DFT results

When F1 Mn1 O1 (space group #92) (element: Mn) is calculated with PBEsol+U+V, the average linear-response Hubbard U is 7.50 eV, the average metal–ligand intersite Hubbard V from linear response is 1.29 eV and the d character of the VBM (PBEsol+U+V) is 8 %.